Computed values

formula, space group, method, volume [A^3/atom]
ordered Ga0.6Al0.4P0.6As0.4, No. 160, PET-OMat-S (machine-learned potential), 22
ordered PbMo0.5W0.5O4, No. 82, PBEsol, 15